Calculated properties

Formula & System & Functional & Remark & Result \\
\hline
SiO₂(101) (α-cristobalite, single SiOH: 4.9 nm⁻²) & Sc atom (bonded to 11 C, and to O of the surface) of intact adsorbed Sc(MeCp)3, surface concentration Γ = 0.61 nm⁻² & HSE06 ΔSCF on r2SCAN+rVV10 geometries & its lab check passed, but had no case like this; partly dissociated, with a bond stretched by over 18%; its calibration, in a metal, may not carry over; less sure for a transition metal in a compound & EB(Sc 2p3/2) (adsorbate-free surface E_vac = 0, calibrated to one experimental line) 404.93 eV \\
the reaction N(CH3)3* → CH3N(CH2)CH3* + H* on Al-terminated D023-ZrAl3(110) & - & rev-vdW-DF2 & not checked against measurements & energy change of the surface reaction, each species adsorbed on its own -0.19 eV \\
amorphous LaAlO3 & reaction Al-O + H2O → Al-OH + H-O of one molecule with one Al-O bond, at one 1.71 Å bond picked for a low transition state, with the attacked Al bonded to 4 O, and the leaving O to 1 Al and 2 La at angles of 128° and 130° to the bond & rev-vdW-DF2 on r2SCAN+rVV10 geometries & not checked against measurements; a learned potential made the glass; other bonds change too; the search is unsure in glasses with a metal; includes a lasting rearrangement of the glass & energy of the pre-reaction complex relative to the gas-phase molecule and the bare glass -0.07 eV \\
gaseous AsH2(iPr) & name: isopropylarsine & binary-encounter-Bethe (BEB) theory on G0W0 levels//ωB97X-D3(BJ) & not checked against measurements & electron energy at the ionization cross section maximum 66 eV \\